Simulation summary

1. Al₃GaN₄ (space group C2/m, #12), at 12 GPa: PBEsol lowest optical phonon at the zone centre (negative if imaginary) 210.1 cm⁻¹, mean lattice thermal conductivity at 300 K 36.47 W/(m K), mean lattice thermal conductivity at 300 K with a single isotope of each element 36.82 W/(m K)
2. Sn₂Mg₂SSe₃ (space group Pmm2, #25): r2SCAN lowest optical phonon at the zone centre (negative if imaginary) -99.92 cm⁻¹
3. AlNiGe (space group F-43m, #216): LDA lowest optical phonon at the zone centre (negative if imaginary) 212.0 cm⁻¹
4. Ti4MoCo3 (space group P4/mmm): r2SCAN lowest optical phonon at the zone centre (negative if imaginary) 75.96 cm⁻¹